DFT results

DFT (PBEsol) predicts that N substituting for Se in Nb5Se4 in I4/m (1 in 12) has an energy of substitution of 0.86 eV.

hybrid DFT (HSE06) gives the (11-20) surface plane of As2Cu2Y in P-3m1, No. 164 (film 8.1 angstroms in thickness) a workfunction of 4.57 eV.

DFT (PBEsol) predicts that the (001) surface plane of Cu3PtZn in C2/m, No. 12 (film 16.5 angstroms in thickness) has a workfunction of 4.32 eV.

DFT (PBEsol) gives Ag5P2Se8Sn in P1, No. 1 (dopant pair: middle) (remark: doubtful: the reference from which the result counts may be unsound) an energy change ΔE on forming the pair from isolated defects of -0.279 eV.

TM gives the (100) surface of SrMoNiP2 in I-4m2 (7.8 Å film) a workfunction of 3.90 eV.

r²SCAN+rVV10 gives Si replacing Al in AlO6ScV2 in R3, No. 146 (sublattice concentration 1/4) a spin polarisation in the vicinity of the Fermi level of 100 %, a M_tot per cell of 17 Bohr magnetons and a maximum local spin moment of 1.760 Bohr magnetons.

HSE06+D3 gives STeW in R3m, No. 160 a theoretical lowest direct bandgap of 2.136 eV.

DFT (r2SCAN) predicts that Ag3Cl5 in C2/m, No. 12 has a mean Cl–neighbor distance (2 nearest neighbors) of 2.486 Å.